Calculations on a Zn atom (with a share of the trapped electrons; neighbours O at 1.93, 2.00 and 2.00 Å; nearest metal In at 2.49 Å; 2.43 Å from the defect) at interstitial H (charge -1; as a hydroxyl; nearest metals Zn at 2.4 Å, In at 2.7 Å, In at 2.8 Å, Zn at 2.9 Å and In at 2.9 Å) in low-density amorphous structure of InGaZnO4 at 4.75 grams per cubic centimetre with HSE06 ΔSCF on r²SCAN geometries (remark: not checked against measurements; a learned potential made the glass; metals trap two of the electrons, and in HSE06 such forms are almost never as stable as charge +1; includes a lasting rearrangement of the glass; without the cell's charged background, about 0.2 eV higher per unit of positive charge) yield a core-electron binding energy shift ΔCEBE of Zn 2p from the Zn mean in the defect-free film of -0.42 eV.

With r²SCAN ΔSCF, we obtain for a Zn atom (neighbours O at 1.91, 1.97, 1.99 and 2.04 Å; nearest metal Zn at 3.06 Å; 2.42 Å from the defect) at interstitial H (charge +1; as a hydroxyl; nearest metals Ga at 2.3 Å, Zn at 2.4 Å, Ga at 2.7 Å, Zn at 2.9 Å and Ga at 3.6 Å) in a-In–Ga–Zn–O with cation ratio In:Ga:Zn = 1:1:2 (remark: not checked against measurements; a learned potential made the glass; without the cell's charged background, about 0.2 eV higher per unit of positive charge) a core-electron binding energy shift ΔCEBE of Zn 2p from the Zn mean in the defect-free film of -0.28 eV.

Calculations on a Zn atom (bonded to 4 O at 1.92 to 2.09 Å; 2.3 Å from the defect's centre; 1.9 Å into the amorphous In3GaZn2O8 from the interface) at an O vacancy with added 2 H (charge +3; spin moment 1 μB; 1.9 Å into the amorphous In3GaZn2O8 from the interface) in a stack of all-amorphous Al2O3-on-In3GaZn2O8 stack with r²SCAN ΔSCF on HSE06 geometries (remark: atoms' shifts narrowly missed their lab check; one small model of the interface; the mean of any spin-split line; includes a wider rearrangement of the stack; the passivant doesn't stay bonded at the defect) yield a Zn 2p chemical shift from the average binding energy in the bulk-like region of the amorphous In3GaZn2O8 in the absence of the defect of 1.01 eV.

With LAK ΔSCF on r²SCAN geometries, we obtain for a Zn atom (with a share of the trapped electrons; neighbours O at 1.97, 1.99 and 2.00 Å; nearest metal Zn at 2.61 Å; 2.11 Å from the defect) at an O vacancy (charge 0; the missing O was bonded to 4 Zn; nearest metals Zn at 1.4 Å, Zn at 1.7 Å, Zn at 2.1 Å, Zn at 2.5 Å and Zn at 3.6 Å) in amorphous In-Zn-O with In:Zn = 1:5 (remark: not checked against measurements; a learned potential made the glass) a core-electron binding energy shift ΔCEBE of Zn 2p from the Zn mean in the defect-free film of 0.24 eV.

With HSE06 ΔSCF on r²SCAN geometries, we obtain for a Zn atom (neighbours O at 1.90, 1.91 and 1.92 Å; nearest metal Zn at 2.92 Å) in amorphous In-Zn-O with In:Zn = 1:2 (defect-free quenched configuration #2) (remark: not checked against measurements; a learned potential made the glass) a core-electron binding energy shift ΔCEBE of Zn 2p from the Zn mean in the defect-free film of 0.69 eV.

With LAK ΔSCF on r²SCAN geometries, we obtain for a Zn atom (neighbours O at 1.93, 1.95, 2.03 and 2.05 Å; nearest metal Zn at 2.55 Å; 1.83 Å from the defect) at an O vacancy (charge +2; the missing O was bonded to 2 In and 2 Zn; nearest metals Zn at 1.8 Å, Zn at 2.4 Å, In at 2.6 Å, Zn at 2.6 Å and In at 2.7 Å) in amorphous In-Zn-O with In:Zn = 1:3 (remark: not checked against measurements; a learned potential made the glass; without the cell's charged background, about 0.2 eV higher per unit of positive charge) a core-electron binding energy shift ΔCEBE of Zn 2p from the Zn mean in the defect-free film of 0.37 eV.

With r²SCAN ΔSCF, we obtain for a Zn atom (neighbours O at 1.97, 1.97, 1.98 and 2.16 Å; nearest metal Ga at 2.69 Å; 2.2 Å from the defect) at an O vacancy (charge +2; the missing O was bonded to 1 Ga and 3 Zn; nearest metals Ga at 1.8 Å, Zn at 2.0 Å, Zn at 2.2 Å, Zn at 2.7 Å and In at 3.6 Å) in a-In–Ga–Zn–O with cation ratio In:Ga:Zn = 2:1:2 (remark: not checked against measurements; a learned potential made the glass; without the cell's charged background, about 0.2 eV higher per unit of positive charge) a core-electron binding energy shift ΔCEBE of Zn 2p from the Zn mean in the defect-free film of 0.49 eV.

Calculations on a Zn atom (bonded to 5 O at 1.90 to 2.12 Å; 3.6 Å into the amorphous InGa3Zn2O8 from the interface) in a stack of amorphous Al2O3 on amorphous InGa3Zn2O8 with HSE06 ΔSCF (remark: atoms' shifts narrowly missed their lab check; one small model of the interface) yield a Zn 2p core-electron binding energy shift (ΔCEBE), with the a-InGa3Zn2O8 interior average set to zero of 0.05 eV.

Calculations on a Nb substitutional on Zn (Nb_Zn) in wurtzite OZn (charge +3, atom: Zn with 3 O at 1.90 Å, 5.4 Å from the defect) with PBEsol ΔSCF on r²SCAN geometries (remark: such values missed their lab check, which had only other elements) yield a Zn 2p core-level shift relative to the perfect crystal of 1.56 eV.

With LAK ΔSCF on r²SCAN geometries, we obtain for a random atom in a-In–Ga–Zn–O with cation ratio In:Ga:Zn = 5:1:6 (free of defects) (remark: not checked against measurements; a learned potential made the glass) a site-averaged Zn 2p CLS in 5-fold oxygen coordination (3 sites, site BE minus mean Zn BE in the defect-free film) of -0.08 eV.